DFT results

monoclinic zirconium dioxide [P2₁/c, no. 14], Ru dopant on a Zr site (Ru_Zr), charge +2, spin 1, about C1 symmetry, nucleus: Zr with 7 O at 2.04 to 2.27 Å, 3.45 Å from the atom with the most spin / DD-PBE0 on HSE06 geometries (remark: not checked against measurements; the ground state is unsure) / ⁹¹Zr quadrupole coupling constant C_Q: -27.9 MHz